Calculated properties

C10H8N6Se2Zn in Cmce, H monovacancy (VH), Wyckoff position 16g (0.11, 0.18, 0.06) | r2SCAN+rVV10 with HSE06 band edges | transition level above valence band (0/-1) 1.81 eV | transition level below conduction band (0/-1) 1.22 eV
wurtzite ZnO in P63mc, defect pair of an Al substitutional on Zn and a Sn substitutional on Zn (AlZn–SnZn) | hybrid DFT (HSE06) | transition level above valence band (+3/+1) 2.01 eV | transition level below conduction band (+3/+1) 0.52 eV
Y4Ga2O9 in P21/c, Cl on O's site, site 4e at 0.19 0.01 0.61 | r2SCAN with HSE06 band edges | transition level above valence band (+1/-1) 4.21 eV | transition level below conduction band (+1/-1) 1.12 eV
α-Al2O3, Ga substitutional on Al (GaAl) | DFT (r2SCAN) (remark: some electrons of Ga_Al(-2) may be the host's own) | transition level above valence band (0/-2) 6.73 eV
LaNb7O12 in P21/c, H in an interstitial position (H(i)) | DD-RSH-CAM | transition level above valence band (+1/0) 1.18 eV | transition level below conduction band (+1/0) 0.04 eV
MgAl2TiO6 in R3, Ga substitutional on Ti (GaTi) | r2SCAN with HSE06 band edges (remark: further charges may be stable) | transition level above valence band (0/-1) 1.50 eV | transition level below conduction band (0/-1) 3.74 eV
CoSbS3 in Pnma, Cl substitutional on S (ClS), 4c (0.18, 0.25, 0.49) | hybrid DFT (HSE06) | transition level above valence band (+1/0) 0.82 eV | transition level below conduction band (+1/0) 0.23 eV
RbTi2Br9 in P2/c, interstitial Ti | hybrid DFT (HSE06) (remark: further charges may be stable) | transition level above valence band (+3/+2) 0.78 eV | transition level below conduction band (+3/+2) 1.91 eV | transition level above valence band (+2/+1) 1.25 eV | transition level below conduction band (+2/+1) 1.44 eV | transition level above valence band (+1/0) 1.69 eV | transition level below conduction band (+1/0) 1.01 eV
SbO(AsO4) in P212121, As on Sb's site | r2SCAN with HSE06 band edges | transition level above valence band (+1/0) 1.09 eV | transition level below conduction band (+1/0) 2.88 eV
LiVO2(TeO3) in P212121, Mo substitutional on vanadium (Mo(V)) | r2SCAN with HSE06 band edges (remark: further charges may be stable) | transition level above valence band (+1/0) 2.50 eV | transition level below conduction band (+1/0) 1.52 eV
TlLaGeSe4 in Pbca, Zr substitutional on La (ZrLa) | DD-RSH-CAM | transition level above valence band (+1/0) 1.66 eV | transition level below conduction band (+1/0) 0.55 eV | transition level above valence band (0/-1) 1.89 eV | transition level below conduction band (0/-1) 0.32 eV
m-ZrO2, defect pair of a Ca substitutional on Zr and a Ca substitutional on Zr (CaZr–CaZr) | DFT (r2SCAN) (remark: the host may rearrange around Ca_Zr–Ca_Zr(0); the host may rearrange around Ca_Zr–Ca_Zr(-1)) | transition level above valence band (0/-1) 0.04 eV
Cd3BeTe4 in I-42m, Al substitutional on Be (AlBe) | hybrid DFT (HSE06) | transition level above valence band (+1/0) 2.05 eV | transition level below conduction band (+1/0) 0.02 eV
BaY2Te4 in Pnma, Mg substitutional on Y (MgY), 4c (0.06, 0.25, 0.39) | r2SCAN+rVV10 with HSE06 band edges | transition level above valence band (0/-1) 0.03 eV | transition level below conduction band (0/-1) 1.38 eV
ZnSnAsP in I212121, antisite Sn on the Zn sublattice (SnZn) | r2SCAN with HSE06 band edges (remark: further charges may be stable) | transition level above valence band (+2/+1) 1.09 eV | transition level below conduction band (+2/+1) 0.04 eV
HfZrO4 in Cmmm, interstitial Hf | r2SCAN with HSE06 band edges (remark: further charges may be stable) | transition level above valence band (+4/+2) 3.83 eV | transition level below conduction band (+4/+2) 1.47 eV | transition level above valence band (+2/0) 4.61 eV | transition level below conduction band (+2/0) 0.69 eV | transition level above valence band (0/-1) 4.74 eV | transition level below conduction band (0/-1) 0.56 eV